When monoclinic In5GaNAs5 (space group Cm) (-1.5% uniaxial strain parallel to [001]) is calculated with LDA, the strain energy is 0.975 meV per atom and the axial stress under uniaxial loading (tensile positive) is -0.846 GPa.

We ran r²SCAN on tetragonal In4AlAs5 (space group I-4m2) (-2.4% uniaxial strain parallel to [100]) and found that its strain energy is 4.404 meV per atom and its axial stress under uniaxial loading (tensile positive) is -2.142 GPa.

When orthorhombic GeSi2 (space group Imm2) ((001) in-plane biaxial strain of -0.8%) is calculated with LDA, the strain energy is 1.387 meV per atom and the average in-plane stress (tensile positive) is -1.388 GPa.

When Cd2SSe (space group Pmn21) (+3.6% shear strain between [100] and [010]) is calculated with Stillinger-Weber (force field), the strain energy is 3.865 meV per atom and the shear component of the stress tensor is 1.310 GPa.

We ran PET-OMAD-S+D3(BJ) (machine-learned potential) on monoclinic Sn4S3Se5 (space group Cm) ((010) in-plane biaxial strain of -1.5%) and found that its strain energy is 2.652 meV per atom and its average in-plane stress (tensile positive) is -1.294 GPa.

When tetragonal PdAu3 (space group I4/mmm) (under uniaxial strain of +1.5% in the [001] direction, other dimensions fixed) is calculated with PET-OMat-S (machine-learned potential), the strain energy is 1.905 meV per atom and the axial stress under uniaxial loading (tensile positive) is 2.316 GPa.

We ran r²SCAN on rhombohedral Ge3SiO8 (space group R-3) ((10-10) in-plane biaxial strain of -1%) and found that its strain energy is 3.586 meV per atom and its average in-plane stress (tensile positive) is -6.470 GPa.

When monoclinic SnSi5C6 (space group Cm) ((001) in-plane biaxial strain of -3%) is calculated with SevenNet-l3i5 (machine-learned potential), the strain energy is 32.27 meV per atom and the average in-plane stress (tensile positive) is -15.97 GPa.

When tetragonal ScAlN2 (space group P4/mmm) ((001) in-plane biaxial strain of +2%) is calculated with GGA-PBE, the strain energy is 9.650 meV per atom and the average in-plane stress (tensile positive) is 7.377 GPa.

We ran SevenNet-l3i5 (machine-learned potential) on orthorhombic Sc6GaN7 (space group Immm) (+1% biaxial (001) strain at constant perpendicular cell length) and found that its strain energy is 3.329 meV per atom and its average in-plane stress (tensile positive) is 4.612 GPa.

When monoclinic GeSiO4 (space group Pc) ((001) in-plane biaxial strain of -1.5%) is calculated with CHGNet 0.3.0 (machine-learned potential), the strain energy is 1.273 meV per atom and the average in-plane stress (tensile positive) is -0.852 GPa.

When trigonal Ga4Se3S (space group P3m1) (-1% uniaxial strain parallel to [1-100]) is calculated with PET-OMat-S+D3(BJ) (machine-learned potential), the strain energy is 0.654 meV per atom and the axial stress under uniaxial loading (tensile positive) is -0.923 GPa.